First-principles data

formula	symmetry	case	theory	remark	min. Ir–1NN distance [Å]	longest Ir–neighbour distance in the first coordination sphere [Å]
BaIrRhO6	P312	+1% uniaxial strain along [0001]	r2SCAN meta-GGA	doubtful	1.928	1.928